Simulation summary

HfMoSi₄Ti₄ [No. 83] by DFT (PBEsol) => electronic density of states near the Fermi level (within about 0.4 eV) 0.509 states/eV per atom, mixing enthalpy with respect to P4/m Hf₅MoSi₄ and P4/m Ti₅MoSi₄ 25.59 meV per atom
Sr2Pd4ZnSi3 [P-4m2], Sb substituting for Si (4-fold site), 1 in 12 by hybrid DFT (HSE06) => electronic density of states near the Fermi level (within about 0.4 eV) 0.375 states/eV per atom
Al₅Cu₇Zr [No. 8], V_Cu (q = 0) defect (site 2 of 3), 26 atoms/cell by DFT (r2SCAN) => electronic density of states near the Fermi level (within about 0.4 eV) 0.320 states/eV per atom
BaGa₃Pt [No. 107], V_Ga (q = 0) defect (4-fold site), 25 atoms/cell by hybrid DFT (HSE06) => electronic density of states near the Fermi level (within about 0.4 eV) 0.423 states/eV per atom
Ti2RuAu [P4/mmm], Ta substituting for Ti, 1 in 16 by hybrid DFT (HSE06) => electronic density of states near the Fermi level (within about 0.4 eV) 0.542 states/eV per atom
AgPt₂S₄ [No. 141], Cl_S defect, site fraction 1/16 by DFT (PBEsol) => electronic density of states near the Fermi level (within about 0.4 eV) 0.323 states/eV per atom
EuRu2P2 [I4/mmm] by vdW-DF2 => electronic density of states near the Fermi level (within about 0.4 eV) 1.109 states/eV per atom, spin polarization near EF 69.33 %, highest spin magnetic moment among all atomic sites 6.473 Bohr magnetons
MoS₂Te₂W [No. 11], Sc_Mo defect, site fraction 1/4 by DFT-LDA => electronic density of states near the Fermi level (within about 0.4 eV) 0.402 states/eV per atom
Pt₂Si₃ [No. 194], Re_Si defect (4-fold site), site fraction 1/18 by DFT-LDA => electronic density of states near the Fermi level (within about 0.4 eV) 0.360 states/eV per atom
PtRh₇ [No. 225], Zn_Pt defect, site fraction 1/4 by HSEsol => electronic density of states near the Fermi level (within about 0.4 eV) 0.885 states/eV per atom
Au₂BaSn [No. 194] by DFT (r2SCAN) => electronic density of states near the Fermi level (within about 0.4 eV) 0.455 states/eV per atom
CaIn₃Pd₄Sr₂ [No. 21], K_Sr defect, site fraction 1/6 by r2SCAN+SOC => electronic density of states near the Fermi level (within about 0.4 eV) 0.505 states/eV per atom